First-principles data

K2Na3Ag3Se4 (Cm) by DFT-PBE => volume 29 A^3/atom